Computed values

niobium triselenide [P2_1/m] by r²SCAN+rVV10 -> mean interband ε2 from 800 to 2500 nm 7.9
intermetallic Pd8Cu2Ga [C2/m] by DFT (r2SCAN) -> mean interband ε2 from 800 to 2500 nm 52
intermetallic NiPtCu [Imm2] by DFT (r2SCAN) -> mean interband ε2 from 800 to 2500 nm 46
zirconium titanium palladium nitride Zr2TiPdN [P4/mmm] by DFT (r2SCAN) -> mean interband ε2 from 800 to 2500 nm 26
Y4MgZnAl2 [R-3m] by DFT (r2SCAN) -> mean interband ε2 from 800 to 2500 nm 21
tantalum zinc silicide Ta4ZnSi [I422] by DFT (r2SCAN) -> mean interband ε2 from 800 to 2500 nm 29
barium hafnium copper arsenide BaHf2CuAs4 [Cmcm] by DFT (r2SCAN) -> mean interband ε2 from 800 to 2500 nm 13
titanium tantalum carbide Ti4TaC4 [I4/m] by DFT (r2SCAN) -> mean interband ε2 from 800 to 2500 nm 23
scandium hafnium copper germanide ScHf2Cu4Ge4 [Immm] by DFT (r2SCAN) -> mean interband ε2 from 800 to 2500 nm 24
yttrium copper gallium germanide Y2CuGaGe2 [Pmm2] by DFT (r2SCAN) -> mean interband ε2 from 800 to 2500 nm 17
magnesium copper arsenide MgCu4As2 [P4_2/mnm] by DFT (r2SCAN) -> mean interband ε2 from 800 to 2500 nm 13
intermetallic Ca3LaAu4 [Im-3m] by DFT (r2SCAN) -> mean interband ε2 from 800 to 2500 nm 18